DFT results

At the DFT-r2SCAN level, Si4N5 [R-3, no. 148] shows an enthalpy of formation of -1.14 eV/atom.

At the DFT-r2SCAN level, Nb24As17S10 [Cm, no. 8] shows an enthalpy of formation of -0.91 eV/atom.

According to r2SCANh, Cu16Sb2Si7Se23 [P1, no. 1] has an enthalpy of formation of -0.36 eV/atom.

At the DFT-r2SCAN level, Ti2MnCu2Zn2 [I4/mmm, no. 139] shows an enthalpy of formation of -0.14 eV/atom.

According to HSEsol, Ba15EuNi16O32 [Pm] has an enthalpy of formation of -2.11 eV/atom.

At the DFT-r2SCAN level, La47Ni15ZnC [Cm] shows an enthalpy of formation of -0.16 eV/atom.

At the DFT-r2SCAN level, Ca2PtTiSi2O10 [Pc, no. 7] shows an enthalpy of formation of -2.78 eV/atom.

At the DFT-r2SCAN level, Ag3Po2 [P2_1/m, no. 11] shows an enthalpy of formation of 0.00 eV/atom.

At the DFT-r2SCAN level, SrZnAlF7 [C2/c, no. 15] shows an enthalpy of formation of -3.60 eV/atom.

According to r2SCAN+rVV10, ordered Zr0.5Ti0.5Te [P-6m2, no. 187] has an enthalpy of formation of -0.90 eV/atom.

At the DFT-r2SCAN level, GaAl4P5 [Cmc21] shows an enthalpy of formation of -0.69 eV/atom.

At the DFT-HSE06 level, SiC [I4cm, no. 108] shows an enthalpy of formation of -0.08 eV/atom. Measurements on SiC (phase not stated) find a formation enthalpy of -15 kcal/mol (298 K).